When the reaction Ir(CH2CHCH2)(CO)2* → Ir(CO)2* + CH2CHCH2* on Ir(100) is calculated with optB88-vdW//rev-vdW-DF2 (remark: the same calculation in rev-vdW-DF2 missed its lab check), the activation barrier from the adsorbed reactant is 0.22 eV. When the reaction Rh(Me-amd)(CO)2* → Rh(Me-amd)(CO)* + CO* on Rh(111) precovered with 11.4 Al per nm² (1.57 nm² cell, Me-amd: N,N'-dimethylacetamidinate) is calculated with RPBE//rev-vdW-DF2 (remark: the surface itself rearranges; the layer rearranges into a higher form than its reference, and a lower one may exist; an adsorbed state may be short-lived; it may split as it lands; the layer has a lower arrangement that the search missed; the barrier may be far too high, as the path may not begin at the reactant's lowest pose; the search may have missed a lower arrangement of the layer; only an estimate, as no saddle converged), the activation barrier from the adsorbed reactant is 0.74 eV.